Simulation summary

SevenNet-l3i5 (machine-learned potential) run on barium zirconium lead oxide (BaZrPb2O6) (P4mm, no. 99) (remark: doubtful: it relaxed to a cell whose proportions differ from the given one's by over 8%) finished: volume = 17 Å3/atom
DFT (r2SCAN) run on NbNO (C2/m, no. 12) finished: ΔHf = -1.9 eV atom⁻¹